Calculated properties

According to r2SCAN+rVV10, 1L-NbOI2 (NbOI2-type) (under -2% biaxial strain, relaxed from a polar initial structure) (remark: this method missed its lab check; it has no polar well) has a polar displacement of the metals along the metal-oxygen chain axis of 0.000 Å.

At the LDA level, a single NbOCl2 sheet adopting the NbOI2 crystal structure (under +2% biaxial strain, relaxed from a polar initial structure) (remark: the same calculation in r2SCAN+rVV10 missed its lab check) shows a polar displacement of the metals along the metal-oxygen chain axis of 0.137 Å.